{"compound": "Pd10Ba2H", "space_group": "Cmm2", "method": "RPBE", "remark": "−1.27 eV and −0.64 eV on other faces", "adsorption energy of H less that of O by RPBE [eV]": -0.62}
{"compound": "Ir3Se8", "space_group": "R-3", "method": "RPBE", "remark": "−1.67 eV on another face", "adsorption energy of H less that of O by RPBE [eV]": -2.59}